Formula  Space group  Functional  Remark  Result
In₄Sn₃O₁₂  P1, No. 1  r2SCAN meta-GGA  signs depend on the cell's orientation  r52 0.13 pm/V; r12 0.12 pm/V; r62 -0.11 pm/V; r23 -0.11 pm/V; r22 -0.11 pm/V; r63 0.10 pm/V
ordered MgTe₀.₈S₀.₂  I4̄m2, No. 119  r2SCAN and r2SCAN+rVV10  signs depend on the cell's orientation  r13 0.83 pm/V; r51 0.73 pm/V
tetraboron carbide (B₄C)  Cm, No. 8  r2SCAN meta-GGA  signs depend on the cell's orientation  r53 -0.07 pm/V; r21 -0.05 pm/V; r31 0.02 pm/V; r51 0.00 pm/V
CuGa₅S₈  P4̄2m, No. 111  r2SCAN meta-GGA  signs depend on the cell's orientation  r41 2.37 pm/V; r63 1.65 pm/V
Dy₃GaO₆  Cmc2₁, No. 36  r2SCAN meta-GGA  signs depend on the cell's orientation  r33 1.92 pm/V; r23 -1.02 pm/V; r51 -0.95 pm/V; r13 -0.76 pm/V; r42 -0.66 pm/V
AgAsO₂  C2, No. 5  r2SCAN meta-GGA  signs depend on the cell's orientation  r32 -0.25 pm/V; r41 0.12 pm/V
BeSnN₂  Pna2₁, No. 33  r2SCAN meta-GGA  signs depend on the cell's orientation  r33 -1.99 pm/V; r13 1.22 pm/V; r51 0.73 pm/V; r23 0.45 pm/V; r42 0.30 pm/V
AgMgPO₄  I4̄, No. 82  r2SCAN meta-GGA  signs depend on the cell's orientation  r13 3.08 pm/V; r51 2.32 pm/V; r63 -0.66 pm/V; r41 -0.53 pm/V
SrCaZnAs2  Cmc21  r2SCAN and r2SCAN+rVV10  signs depend on the cell's orientation  r23 -0.64 pm/V; r13 -0.56 pm/V; r33 0.40 pm/V; r42 -0.12 pm/V; r51 -0.04 pm/V
LaBiAl₂O₆  Imm2, No. 44  r2SCAN meta-GGA  signs depend on the cell's orientation  r51 34.0 pm/V; r33 12.8 pm/V; r13 9.66 pm/V; r42 5.08 pm/V; r23 2.20 pm/V
SbO2F  Cc  r2SCAN meta-GGA  signs depend on the cell's orientation  r51 -0.44 pm/V; r13 -0.33 pm/V; r23 -0.22 pm/V; r42 -0.12 pm/V
C6H4MoN6O8Zn2  I-42m  r2SCAN and r2SCAN+rVV10  signs depend on the cell's orientation  r63 0.55 pm/V; r41 0.21 pm/V
CaLaAsTe  R3m, No. 160  r2SCAN and r2SCAN+rVV10  signs depend on the cell's orientation  r13 -1.29 pm/V; r51 -1.26 pm/V; r33 -0.99 pm/V; r22 0.08 pm/V
YBi(PO4)2  I-4m2  r2SCAN meta-GGA  signs depend on the cell's orientation  r13 2.74 pm/V; r51 0.22 pm/V
AgIn₄GaSe₈  P4̄2m, No. 111  r2SCAN and r2SCAN+rVV10  signs depend on the cell's orientation  r41 5.08 pm/V; r63 4.23 pm/V
monopotassium cyanamide (CHKN₂)  P2₁2₁2₁, No. 19  r2SCAN and r2SCAN+rVV10  signs depend on the cell's orientation  r41 0.30 pm/V; r63 0.30 pm/V; r52 0.29 pm/V
zinc telluride (ZnTe)  P6₄22, No. 181  r2SCAN and r2SCAN+rVV10  signs depend on the cell's orientation  r41 0.38 pm/V
Ag₂S₃  Fdd2, No. 43  r2SCAN and r2SCAN+rVV10  signs depend on the cell's orientation  r13 1.79 pm/V; r51 -1.75 pm/V; r33 1.54 pm/V; r23 1.21 pm/V; r42 0.71 pm/V
La4Bi2O9  P1  r2SCAN meta-GGA  signs depend on the cell's orientation  r42 0.96 pm/V; r23 -0.63 pm/V; r53 -0.60 pm/V; r13 -0.38 pm/V; r51 0.33 pm/V; r32 0.28 pm/V
ordered Cd₀.₅Zn₀.₅GeP₂  I4̄, No. 82  r2SCAN meta-GGA  signs depend on the cell's orientation  r63 -3.44 pm/V; r41 -3.39 pm/V; r13 -0.10 pm/V; r51 -0.10 pm/V
aluminium thiophosphate (AlPS₄)  I4̄, No. 82  r2SCAN meta-GGA  signs depend on the cell's orientation  r41 2.75 pm/V; r63 2.74 pm/V; r51 0.61 pm/V; r13 0.44 pm/V
Sr(OH)₂·H₂O  Pmc2₁, No. 26  r2SCAN and r2SCAN+rVV10  signs depend on the cell's orientation  r42 -0.59 pm/V; r51 -0.42 pm/V; r13 -0.22 pm/V; r23 -0.14 pm/V; r33 0.11 pm/V
MgZn₂Te₃  Cc, No. 9  r2SCAN and r2SCAN+rVV10  signs depend on the cell's orientation  r33 3.60 pm/V; r11 -2.47 pm/V; r62 2.46 pm/V; r21 2.40 pm/V; r42 -1.76 pm/V; r23 -1.75 pm/V
Ag₃TaSe₄  P4̄3m, No. 215  r2SCAN and r2SCAN+rVV10  signs depend on the cell's orientation  r41 0.26 pm/V
SiO2  Cmc21  r2SCAN meta-GGA  signs depend on the cell's orientation  r13 -0.08 pm/V; r42 0.08 pm/V; r33 -0.07 pm/V; r51 -0.05 pm/V; r23 0.00 pm/V
BiMg2ScO6  R3  r2SCAN meta-GGA  signs depend on the cell's orientation  r33 -4.16 pm/V; r13 3.67 pm/V; r22 2.63 pm/V; r51 0.92 pm/V; r41 0.41 pm/V; r11 -0.15 pm/V
BaSn3S4  Pm  r2SCAN and r2SCAN+rVV10  signs depend on the cell's orientation  r33 10.8 pm/V; r62 -5.16 pm/V; r23 -4.92 pm/V; r42 -2.45 pm/V; r11 -2.41 pm/V; r31 -2.39 pm/V
In₄SiS₄  Cc, No. 9  r2SCAN and r2SCAN+rVV10  signs depend on the cell's orientation  r13 -0.79 pm/V; r51 -0.66 pm/V; r62 -0.38 pm/V; r23 0.12 pm/V
calcium D-gluconate (C₁₂H₂₂CaO₁₄)  C2, No. 5  r2SCAN and r2SCAN+rVV10  signs depend on the cell's orientation  r22 1.10 pm/V; r43 0.41 pm/V; r61 -0.31 pm/V; r52 -0.19 pm/V; r32 0.18 pm/V; r41 0.06 pm/V
Zr₃O₃N₂  Cm, No. 8  r2SCAN meta-GGA  signs depend on the cell's orientation  r21 -1.20 pm/V; r51 -0.38 pm/V; r13 0.28 pm/V; r33 0.23 pm/V
ferroelectric tin hypothiodiphosphate  -  r2SCAN meta-GGA  signs depend on the cell's orientation  r21 -29.6 pm/V; r51 10.8 pm/V; r33 7.67 pm/V; r42 6.78 pm/V; r62 -5.04 pm/V; r31 -3.97 pm/V
15R-zinc(II) sulfide  R3m, No. 160  r2SCAN meta-GGA  signs depend on the cell's orientation  r33 -1.98 pm/V; r13 0.93 pm/V; r51 0.91 pm/V; r22 -0.29 pm/V